- Rb2NaCoC6N6 in P2_1/c: r2SCAN formation energy -0.23 eV/atom
- Pt3NbLa2Ge4 in P-4m2: r2SCAN states at Fermi level with spin-orbit coupling 0.36 per eV per atom
- NbInO4 in Cmmm: r2SCAN electron density of states mass 0.81 m_e, effective density of conduction states at 300 K 1.8e+19 per cm³, distance to the next conduction band 1.49 eV, hole mass 2.1 m_e, hole density of states mass 2.0 m_e, effective density of valence states at 300 K 7.1e+19 per cm³
- C14H22Cu3O16S2 in P-1: r²SCAN+rVV10 largest spin moment within a sphere 0.70 μB
- Zn2Ag in Fd-3m: r2SCAN colour CIELAB (L*) 86, colour CIELAB (a*) 0.00, colour CIELAB (b*) 0.00, colour CIELAB (C*) 1
- Co4MgSc in F-43m: r2SCAN density 6.27 g/cm³
- Dy5Au2Bi in I4/mcm: r2SCAN absorption of a small sphere in water (400 to 700 nm) 22 μm²/μm³, absorption of a small sphere in water (700 to 1350 nm) 6.4 μm²/μm³
- TiSmGe in P4/nmm: r2SCAN interband ε2 (0.5 eV) 14, interband ε2 (0.75 eV) 24, interband ε2 (1 eV) 23, interband ε2 (1.25 eV) 15, interband ε2 (1.5 eV) 13, interband ε2 (2 eV) 18
- Ca4RhGa in C2/c: r2SCAN colour CIELAB (L*) 80, colour CIELAB (a*) -2, colour CIELAB (b*) 8, colour CIELAB (C*) 8
- CuSiF6 in P-1: r²SCAN shifted to the HSE06 gap refractive index at 589 nm (at 58° from b) 1.40, refractive index at 589 nm (at 37° from b) 1.44, refractive index at 589 nm (at 43° from a) 1.45
- Zn5Cu2Rh in I4/mmm: r2SCAN formation energy -0.24 eV/atom
- ZrTl2I4Cl2 in C2/m: r²SCAN+rVV10 shifted to the HSE06 gap refractive index at long wavelengths 2.32, electronic permittivity 5.38, refractive index at 589 nm 2.50, birefringence at long wavelengths 0.095, birefringence at 589 nm 0.155, onset of direct absorption at 1 per μm 2.86 eV